Simulation summary

Calculations on Rb incorporated on the Ba sublattice (RbBa) (next to 6 Ba, 3 Pt and 4 Si) in barium platinum silicide Ba$_{2}$PtSi (Amm2, #38) (1 in 16) with r2SCAN+SOC (remark: doubtful: it includes the strain energy of another functional's geometry) yield an energy of substitution of 0.97 eV.